First-principles data

Within PBEsol, rhombohedral CdGa4P4Se (R3m) (uniaxial [0001] strain of +1%, laterally clamped) is found to have an energy relative to the unstrained cell of 1.064 meV/atom and a uniaxial stress, positive in tension of 1.582 GPa.